When Co2Ag2AlAs (P3m1) is calculated with rSCAN (remark: doubtful), the net magnetization is 0.37 μB per atom.
When CdMnTe2 (Pmmm) is calculated with LAK, the net magnetization is 0.00 μB per atom.
When Ba2FeMnO6 (P4/mmm) is calculated with revPBE, the net magnetization is 0.69 μB per atom.
When Ag2GaTb (Fm-3m) ([001] axis strained uniaxially by -2.4%) is calculated with SCAN, the net magnetization is 1.51 μB per atom.
We ran DFT (PBE) on Na2ZnVO4 (P-6m2) and found that its net magnetization is 0.03 μB per atom.
We ran DFT (PBE) on CdHgMn2 (Fm-3m) ([111] axis strained uniaxially by -1.2%) and found that its net magnetization is 0.00 μB per atom.
We ran DFT (PBE) on CdNiS2 (R3m) and found that its net magnetization is 0.31 μB per atom.
When C2FeMnO6 (R-3) ((0001) in-plane biaxial strain of +3%) is calculated with DFT (PBE), the net magnetization is 0.10 μB per atom.
We ran DFT (PBEsol) on Co3Zn2 (R-3m) (spins antiparallel between neighbouring (11-20) planes) and found that its net magnetization is 0.00 μB per atom.
When O6RuSr2Ti (P4/mmm) (+2.4% biaxial strain in (100), no Poisson relaxation) is calculated with DFT (PBEsol), the net magnetization is 0.06 μB per atom.
We ran DFT (PBEsol) on As2CoMn (Pmn21) (at 4 gigapascals) and found that its net magnetization is 0.26 μB per atom.
When trinickel tellurate (Ni3TeO6) (R3) ((0001) in-plane biaxial strain of -3%) is calculated with r2SCAN meta-GGA, the net magnetization is 0.20 μB per atom.